Computed values

We ran LAK on r2SCAN geometries on a Ga atom (neighbours O at 1.79, 1.84, 1.87 and 1.89 Å; nearest metal Zn at 2.80 Å; 6.04 Å from the defect) at an O vacancy holding one H (charge 0; as H on metal; the missing O was bonded to 1 Ga and 3 Zn; nearest metals Zn at 1.7 Å, Zn at 2.0 Å, Ga at 2.2 Å, Zn at 2.7 Å and Zn at 3.0 Å) in amorphous GaZnO_x (Ga/Zn = 1/1) (remark: not checked against measurements; a learned potential made the glass; it may ionize in a larger cell; the isotropic part lacks core polarization; this form is never the stable one in HSE06) and found that its A_iso(⁶⁹Ga) is 83.7 MHz, its principal value of A(⁶⁹Ga) with the smallest magnitude is 81.7 MHz, its intermediate-magnitude principal component of the gallium-69 hyperfine interaction is 82.0 MHz and its gallium-69 principal hyperfine parameter A of largest magnitude is 87.5 MHz. We ran LAK on r2SCAN geometries on a Ga atom (neighbours O at 1.81, 1.85, 1.86 and 1.91 Å; nearest metal Zn at 2.77 Å; 4.57 Å from the defect) at an O vacancy holding one H (charge 0; as H on metal; the missing O was bonded to 2 Ga and 1 Zn; nearest metals Ga at 1.7 Å, Ga at 2.0 Å, Zn at 2.1 Å, Zn at 2.5 Å and Zn at 3.4 Å) in amorphous GaZnO_x (Ga/Zn = 1/2) (remark: not checked against measurements; a learned potential made the glass; the isotropic part lacks core polarization; this form is never the stable one in HSE06) and found that its A_iso(⁶⁹Ga) is 46.8 MHz, its principal value of A(⁶⁹Ga) with the smallest magnitude is 44.7 MHz, its intermediate-magnitude principal component of the gallium-69 hyperfine interaction is 45.1 MHz and its gallium-69 principal hyperfine parameter A of largest magnitude is 50.5 MHz. When a Ga atom (neighbours O at 1.86, 1.88, 1.90, 1.97 and 2.00 Å; nearest metal Ga at 2.85 Å; 5.46 Å from the defect) at an O vacancy (charge +1; the missing O was bonded to 1 In and 2 Ga; nearest metals In at 2.1 Å, Ga at 2.2 Å, Ga at 2.4 Å, Ga at 2.8 Å and Ga at 2.8 Å) in amorphous InGaO_x (In/Ga = 1/5) is calculated with r2SCAN (remark: not checked against measurements; a learned potential made the glass; this method's Ga and In couplings were 30 to 70% too small in two measured radicals; the isotropic part lacks core polarization; this form is never the stable one in HSE06), the A_iso(⁶⁹Ga) is 49.7 MHz, the principal value of A(⁶⁹Ga) with the smallest magnitude is 47.4 MHz, the intermediate-magnitude principal component of the gallium-69 hyperfine interaction is 47.7 MHz and the gallium-69 principal hyperfine parameter A of largest magnitude is 54.0 MHz. We ran LAK on r2SCAN geometries on a Ga atom (neighbours O at 1.84, 1.86, 1.86 and 1.86 Å; nearest metal Ga at 2.75 Å; 4.21 Å from the defect) at an O vacancy with one H 2.3 Å away (charge 0; as H on metal; the missing O was bonded to 3 Ga; the metals nearest to the vacant site are Ga at 1.6 Å, Ga at 1.7 Å, Ga at 1.9 Å, Zn at 3.2 Å and Ga at 3.3 Å) in amorphous GaZnO_x (Ga/Zn = 5/1) (remark: not checked against measurements; a learned potential made the glass; the isotropic part lacks core polarization; this form is never the stable one in HSE06) and found that its A_iso(⁶⁹Ga) is 63.4 MHz, its principal value of A(⁶⁹Ga) with the smallest magnitude is 61.1 MHz, its intermediate-magnitude principal component of the gallium-69 hyperfine interaction is 61.2 MHz and its gallium-69 principal hyperfine parameter A of largest magnitude is 67.7 MHz.